{"formula": "VSiC2", "sg": "P3m1", "case": "(11-20) face, 7.8 Å thick film", "xc": "PBE", "IP [eV]": 4.17}